orthorhombic TiKCs2Br6 [Immm] was studied in hybrid DFT (HSE06), where its maximum absolute site-projected moment within Ti spheres equals 0.86 μ_B.